orthorhombic strontium manganese rhodium oxide (Sr<sub>2</sub>MnRhO<sub>6</sub>) in Cmc2<sub>1</sub>, orthorhombic
functional: r2SCAN
net magnetic moment: 0.20 μB/atom

ZrRu2Si2 in I4/mmm
functional: r2SCAN
net magnetic moment: 0.00 μB/atom

rhombohedral magnesium titanium hydride (MgTi<sub>10</sub>H<sub>8</sub>) in R-3m, rhombohedral
functional: PBE
net magnetic moment: 0.00 μB/atom

NaNiFeF6 in R3
functional: r2SCAN+U
net magnetic moment: 0.33 μB/atom

hexagonal sodium molybdenum sulfide (NaMo<sub>3</sub>S<sub>6</sub>) in P6<sub>3</sub>22, hexagonal
functional: r2SCAN
remark: the magnetic order is undecided
net magnetic moment: 0.00 μB/atom

monoclinic cesium tin sulfide (Cs<sub>2</sub>Sn<sub>2</sub>S<sub>5</sub>) in C2/c, monoclinic
functional: r2SCAN+rVV10
net magnetic moment: 0.00 μB/atom

Mn2PdSn in F-43m
functional: PBE
net magnetic moment: 0.11 μB/atom

Ba4NiRe2O12 in R3m
functional: r2SCAN+U
remark: the magnetic order is undecided
net magnetic moment: 0.11 μB/atom

trigonal cesium zirconium fluoride (Cs<sub>2</sub>ZrF<sub>6</sub>) in P-3m1, trigonal
functional: HSE06
net magnetic moment: 0.00 μB/atom

rhombohedral sodium lead oxide (Na<sub>4</sub>Pb<sub>3</sub>O<sub>8</sub>) in R-3m, rhombohedral
functional: r2SCAN
net magnetic moment: 0.00 μB/atom

orthorhombic rubidium lead oxide (Rb<sub>2</sub>PbO<sub>3</sub>) in Cmcm, orthorhombic
functional: PBE
net magnetic moment: 0.00 μB/atom

tetragonal potassium magnesium chromium chloride (K<sub>2</sub>MgCrCl<sub>6</sub>) in I4/mmm, tetragonal
functional: r2SCAN+U+rVV10
net magnetic moment: 0.40 μB/atom